According to LDA, TaWCu6 (space group P4/mmm) has a density of states within about 0.2 eV of the Fermi energy of 0.572 states/eV per atom.
At the PBEsol+SOC level, tetragonal WSi2 shows a density of states within about 0.2 eV of the Fermi energy of 0.085 states/eV per atom.
According to r²SCAN, Ce2CuS4 (space group I4/mmm) has a density of states within about 0.2 eV of the Fermi energy of 0.983 states/eV per atom, a spin polarization around the Fermi energy of 90.62 % and a largest on-site spin moment of 0.833 μ_B.
At the r²SCAN level, TiCuAl2 (space group Imm2) shows a density of states within about 0.2 eV of the Fermi energy of 0.498 states/eV per atom, a mean Fermi velocity ⟨vF⟩ of 4.351 10⁵ m/s, a spin polarization around the Fermi energy of 2.83 % and a largest on-site spin moment of 0.800 μ_B.
According to LDA, Li4NiHg2Sn (space group R3m) (+1.6% uniaxial strain along [0001]) has a density of states within about 0.2 eV of the Fermi energy of 0.342 states/eV per atom.
According to PBEsol, PbSiGe2 (space group P3m1) (-1.6% uniaxial strain along [1-100]) (remark: doubtful: the k-mesh, or the interpolation on it, may be too coarse) has a density of states within about 0.2 eV of the Fermi energy of 0.145 states/eV per atom.
According to rSCAN, Hf3BC2 (space group I4/mmm) (at 8 GPa) has a density of states within about 0.2 eV of the Fermi energy of 0.248 states/eV per atom.
At the PBEsol level, LaMnZn2 (space group P4/mmm) (-1.5% biaxial strain in the (001) plane) shows a density of states within about 0.2 eV of the Fermi energy of 0.748 states/eV per atom, a mean Fermi velocity ⟨vF⟩ of 3.890 10⁵ m/s, a spin polarization around the Fermi energy of -8.83 %, a largest on-site spin moment of 3.319 μ_B, an elastic strain energy of 1.844 meV/atom and a direction-averaged in-plane stress σip (positive for tension) of -1.051 GPa.
At the PBE level, RuIr2Co (space group C2/m) (-1.6% biaxial strain in the (001) plane) shows a density of states within about 0.2 eV of the Fermi energy of 1.157 states/eV per atom, a mean Fermi velocity ⟨vF⟩ of 4.175 10⁵ m/s, a spin polarization around the Fermi energy of -5.40 %, a largest on-site spin moment of 1.163 μ_B, an elastic strain energy of 13.47 meV/atom and a direction-averaged in-plane stress σip (positive for tension) of -10.09 GPa.
At the PBE level, WMoN2 (space group Pmc2_1) (-3% biaxial strain in the (100) plane) shows a density of states within about 0.2 eV of the Fermi energy of 0.352 states/eV per atom.
At the rev-vdW-DF2 level, Ge (space group Ia-3) (-1% biaxial strain in the (111) plane) shows a density of states within about 0.2 eV of the Fermi energy of 0.209 states/eV per atom, an elastic strain energy of 1.587 meV/atom and a direction-averaged in-plane stress σip (positive for tension) of -1.146 GPa.
According to PBE+U, BaHf3O6 (space group P4/mmm) has a density of states within about 0.2 eV of the Fermi energy of 0.503 states/eV per atom.
According to PBEsol, FeCoPd (space group Pmm2) has a density of states within about 0.2 eV of the Fermi energy of 0.684 states/eV per atom, a spin polarization around the Fermi energy of -59.58 % and a largest on-site spin moment of 2.934 μ_B.
At the r2SCAN+rVV10 level, MnPtAgAl (space group F-43m) shows a density of states within about 0.2 eV of the Fermi energy of 0.354 states/eV per atom, a mean Fermi velocity ⟨vF⟩ of 8.574 10⁵ m/s, a spin polarization around the Fermi energy of -17.33 % and a largest on-site spin moment of 4.001 μ_B.
At the r²SCAN level, γ-ZrH (space group P4_2/mmc) (at 3 GPa) shows a density of states within about 0.2 eV of the Fermi energy of 0.462 states/eV per atom and a mean Fermi velocity ⟨vF⟩ of 4.013 10⁵ m/s.
At the WC level, TiTaSi4 (space group F222) shows a density of states within about 0.2 eV of the Fermi energy of 0.262 states/eV per atom.